* amorphous indium gallium oxide with an atomic In:Ga ratio of 1:2, O atom (bonded to 2 In and 1 Ga; 3.86 Å from the defect) at interstitial H (charge +1; as a hydroxyl; nearest metals Ga at 2.4 Å, Ga at 2.5 Å, In at 2.6 Å, Ga at 2.9 Å and In at 3.3 Å): HSE06 on r2SCAN geometries (remark: such values missed their lab check; a learned potential made the glass; includes a lasting rearrangement of the glass) quadrupole coupling C_Q of ¹⁷O -4.99 MHz
* amorphous multicomponent oxide with In, Ga and Zn cations in a mole ratio of 2:3:1, O atom (bonded to 1 In, 2 Ga and 1 Zn; 3.65 Å from the defect) at interstitial H (charge -1; as H on metal; nearest metals In at 1.9 Å, In at 2.0 Å, Ga at 2.7 Å, In at 3.1 Å and Zn at 3.2 Å): HSE06 on r2SCAN geometries (remark: such values missed their lab check; a learned potential made the glass; usually not the lowest form at this charge; includes a lasting rearrangement of the glass) quadrupole coupling C_Q of ¹⁷O -3.03 MHz
* amorphous indium gallium oxide with an atomic In:Ga ratio of 2:1, O atom (bonded to 1 In and 2 Ga; 2.60 Å from the defect) at an O vacancy with one H 4.3 Å away (charge -1; as H on metal; the missing O was bonded to 2 In and 1 Ga; the metals nearest to the vacant site are In at 1.8 Å, In at 2.0 Å, In at 2.2 Å, In at 2.3 Å and In at 3.8 Å): HSE06 on r2SCAN geometries (remark: such values missed their lab check; a learned potential made the glass; it may ionize in a larger cell; metals trap two of the electrons, and in HSE06 such forms are almost never as stable as charge +1) quadrupole coupling C_Q of ¹⁷O 5.89 MHz
* amorphous InGaZnO4 of low density (5.53 g/cm³), O atom (of a hydroxyl; neighbours In at 2.18 Å (which has 6 O), In at 2.25 Å (6 O); H at 0.967 Å; 0.97 Å from the defect) at interstitial H (charge +1; as a hydroxyl; nearest metals In at 2.7 Å, In at 2.8 Å, In at 3.0 Å, Ga at 3.2 Å and Ga at 3.3 Å): LAK on r2SCAN geometries (remark: such values missed their lab check; a learned potential made the glass; includes a lasting rearrangement of the glass) quadrupole coupling C_Q of ¹⁷O -7.08 MHz, field-gradient asymmetry η 0.40
* amorphous In-Zn oxide (In:Zn = 2:1), O atom (bonded to 2 In and 2 Zn at 1.91 to 2.26 Å), defect-free, quenched sample 5: LAK on r2SCAN geometries (remark: such values missed their lab check; a learned potential made the glass) quadrupole coupling C_Q of ¹⁷O -1.92 MHz
* amorphous-phase In2O3, O atom (bonded to 4 In; 2.55 Å from the defect) at interstitial H (charge +1; as a hydroxyl; nearest metals In at 2.4 Å, In at 2.6 Å, In at 2.7 Å, In at 2.9 Å and In at 3.0 Å): HSE06 on r2SCAN geometries (remark: such values missed their lab check; a learned potential made the glass) quadrupole coupling C_Q of ¹⁷O -1.63 MHz
* amorphous indium zinc oxide with an atomic In:Zn ratio of 1:1, O atom (bonded to 2 In and 2 Zn at 1.89 to 2.58 Å), pristine, quenched model 7: LAK on r2SCAN geometries (remark: such values missed their lab check; a learned potential made the glass; the sign means little, as η is near 1) quadrupole coupling C_Q of ¹⁷O -2.04 MHz
* amorphous Ga-Zn oxide (Ga:Zn = 1:5), O atom (bonded to 1 Ga and 3 Zn at 1.90 to 2.36 Å), defect-free, quenched sample 4: r2SCAN with semicore states (remark: such values missed their lab check; a learned potential made the glass) quadrupole coupling C_Q of ¹⁷O -2.74 MHz
* amorphous gallium zinc oxide with an atomic Ga:Zn ratio of 5:1, O atom (neighbours Ga at 1.91 Å (which has 4 O), Zn at 2.03 Å (4 O), Ga at 2.13 Å (5 O), Ga at 2.21 Å (5 O); 3.1 Å from the defect) at an O vacancy (charge +2; the missing O was bonded to 2 Ga and 1 Zn; nearest metals Zn at 2.2 Å, Ga at 2.4 Å, Ga at 2.9 Å, Zn at 3.3 Å and Ga at 3.3 Å): DFT (r2SCAN) (remark: such values missed their lab check; a learned potential made the glass; includes a lasting rearrangement of the glass; the sign means little, as η is near 1) quadrupole coupling C_Q of ¹⁷O 2.62 MHz, field-gradient asymmetry η 0.90
* amorphous multicomponent oxide with In, Ga and Zn cations in a mole ratio of 1:1:2, O atom (bonded to 2 Ga and 1 Zn; 3.97 Å from the defect) at interstitial H (charge +1; as a hydroxyl; nearest metals Zn at 2.3 Å, Zn at 2.4 Å, Ga at 2.8 Å, Zn at 3.1 Å and Ga at 3.2 Å): DFT (r2SCAN) (remark: such values missed their lab check; a learned potential made the glass) quadrupole coupling C_Q of ¹⁷O 5.25 MHz, field-gradient asymmetry η 0.82
* amorphous In-Ga oxide (In:Ga = 1:5), O atom (bonded to 3 Ga; 2.59 Å from the defect) at an O vacancy holding one H (charge -1; as H on metal; the missing O was bonded to 1 In and 2 Ga; nearest metals Ga at 1.7 Å, In at 1.9 Å, Ga at 2.1 Å, Ga at 3.1 Å and Ga at 3.6 Å): DFT (r2SCAN) (remark: such values missed their lab check; a learned potential made the glass; metals trap two of the electrons, and in HSE06 such forms are almost never as stable as charge +1) quadrupole coupling C_Q of ¹⁷O 5.12 MHz, field-gradient asymmetry η 0.51
* amorphous gallium zinc oxide with an atomic Ga:Zn ratio of 2:1, O atom (bonded to 2 Ga and 1 Zn; 3.35 Å from the defect) at an O vacancy (charge 0; the missing O was bonded to 2 Ga and 1 Zn; nearest metals Ga at 1.5 Å, Ga at 1.6 Å, Zn at 2.4 Å, Zn at 3.1 Å and Ga at 3.2 Å): DFT (r2SCAN) (remark: such values missed their lab check; a learned potential made the glass; the sign means little, as η is near 1) quadrupole coupling C_Q of ¹⁷O 5.42 MHz, field-gradient asymmetry η 0.90
* amorphous In-Zn oxide (In:Zn = 1:2), O atom (bonded to 1 In and 3 Zn at 1.93 to 2.22 Å), defect-free, quenched sample 3: LAK on r2SCAN geometries (remark: such values missed their lab check; a learned potential made the glass) quadrupole coupling C_Q of ¹⁷O -1.61 MHz
* amorphous multicomponent oxide with In, Ga and Zn cations in a mole ratio of 2:1:1, O atom (bonded to 4 In; 3.65 Å from the defect) at interstitial H (charge +1; as a hydroxyl; nearest metals Zn at 2.6 Å, In at 2.7 Å, In at 3.0 Å, In at 3.0 Å and In at 3.0 Å): DFT (r2SCAN) (remark: such values missed their lab check; a learned potential made the glass; includes a lasting rearrangement of the glass) quadrupole coupling C_Q of ¹⁷O -2.49 MHz, field-gradient asymmetry η 0.30
* amorphous multicomponent oxide with In, Ga and Zn cations in a mole ratio of 2:1:3, O atom (bonded to 2 In and 2 Zn; 2.63 Å from the defect) at an O vacancy holding two H (charge 0; as two H on metals; the missing O was bonded to 3 In and 1 Zn; nearest metals In at 2.0 Å, In at 2.1 Å, Zn at 2.5 Å, In at 2.6 Å and Zn at 3.2 Å): LAK on r2SCAN geometries (remark: such values missed their lab check; a learned potential made the glass) quadrupole coupling C_Q of ¹⁷O -2.68 MHz
* amorphous In-Ga-Zn oxide (In:Ga:Zn = 1:4:1), O atom (bonded to 1 In and 2 Ga; 2.71 Å from the defect) at interstitial H (charge -1; as H on metal; nearest metals In at 1.8 Å, Ga at 2.2 Å, Ga at 2.5 Å, Ga at 2.7 Å and In at 2.8 Å): HSE06 on r2SCAN geometries (remark: such values missed their lab check; a learned potential made the glass; usually not the lowest form at this charge; includes a lasting rearrangement of the glass; the sign means little, as η is near 1) quadrupole coupling C_Q of ¹⁷O 6.19 MHz
* amorphous multicomponent oxide with In, Ga and Zn cations in a mole ratio of 2:1:2, O atom (bonded to 1 Ga and 2 Zn at 1.86 to 1.94 Å), pristine, quenched model 5: LAK on r2SCAN geometries (remark: such values missed their lab check; a learned potential made the glass) quadrupole coupling C_Q of ¹⁷O 3.74 MHz
* amorphous Ga-Zn oxide (Ga:Zn = 1:2), O atom (bonded to 1 Ga and 3 Zn; 3.37 Å from the defect) at an O vacancy holding two H (charge +2; as one H on metal and a hydroxyl; the missing O was bonded to 2 Ga and 1 Zn; nearest metals Ga at 1.9 Å, Ga at 1.9 Å, Ga at 2.9 Å, Zn at 3.0 Å and Zn at 3.3 Å): DFT (r2SCAN) (remark: such values missed their lab check; a learned potential made the glass) quadrupole coupling C_Q of ¹⁷O -2.25 MHz, field-gradient asymmetry η 0.72
* amorphous gallium zinc oxide with an atomic Ga:Zn ratio of 1:1, O atom (bonded to 3 Ga and 1 Zn at 1.92 to 2.18 Å), pristine, quenched model 3: LAK on r2SCAN geometries (remark: such values missed their lab check; a learned potential made the glass) quadrupole coupling C_Q of ¹⁷O 2.49 MHz
* amorphous In-Ga-Zn oxide (In:Ga:Zn = 3:1:1), O atom (bonded to 2 In and 1 Ga; to 1 In and 1 Ga without the defect; 3.54 Å from the defect) at an O vacancy holding two H (charge 0; as two H on metals; the missing O was bonded to 1 In and 2 Ga; nearest metals Ga at 2.0 Å, Ga at 2.2 Å, In at 2.7 Å, In at 3.4 Å and In at 3.6 Å): HSE06 on r2SCAN geometries (remark: such values missed their lab check; a learned potential made the glass) quadrupole coupling C_Q of ¹⁷O 5.94 MHz
* amorphous In-Ga-Zn oxide (In:Ga:Zn = 1:3:2), O atom (bonded to 3 Ga; to 2 Ga and 1 Zn without the defect; 2.01 Å from the defect) at an O vacancy (charge +2; the missing O was bonded to 2 Ga and 1 Zn; nearest metals Ga at 1.9 Å, Zn at 2.1 Å, Ga at 2.6 Å, Ga at 3.2 Å and Zn at 3.3 Å): LAK on r2SCAN geometries (remark: such values missed their lab check; a learned potential made the glass) quadrupole coupling C_Q of ¹⁷O 5.68 MHz
* amorphous In-Ga-Zn oxide (In:Ga:Zn = 10:1:1), O atom (bonded to 4 In; 2.93 Å from the defect) at an O vacancy holding one H (charge +1; as H on metal; the missing O was bonded to 2 In and 1 Ga; nearest metals In at 1.8 Å, In at 2.2 Å, Ga at 2.8 Å, In at 3.2 Å and In at 3.6 Å): DFT (r2SCAN) (remark: such values missed their lab check; a learned potential made the glass) quadrupole coupling C_Q of ¹⁷O -1.80 MHz, field-gradient asymmetry η 0.31
* amorphous multicomponent oxide with In, Ga and Zn cations in a mole ratio of 5:1:6, O atom (bonded to 4 In; to 3 In without the defect; 3.04 Å from the defect) at an O vacancy (charge 0; the missing O was bonded to 3 In; nearest metals In at 1.5 Å, In at 2.2 Å, In at 2.6 Å, In at 3.5 Å and Zn at 3.5 Å): LAK on r2SCAN geometries (remark: such values missed their lab check; a learned potential made the glass; includes a lasting rearrangement of the glass) quadrupole coupling C_Q of ¹⁷O -2.91 MHz
* amorphous multicomponent oxide with In, Ga and Zn cations in a mole ratio of 4:1:1, O atom (bonded to 3 In and 1 Zn; 3.00 Å from the defect) at an O vacancy (charge 0; the missing O was bonded to 3 In; nearest metals In at 1.7 Å, In at 2.1 Å, In at 2.5 Å, In at 3.1 Å and In at 3.1 Å): DFT (r2SCAN) (remark: such values missed their lab check; a learned potential made the glass; it may ionize in a larger cell; the sign means little, as η is near 1) quadrupole coupling C_Q of ¹⁷O 2.46 MHz, field-gradient asymmetry η 0.99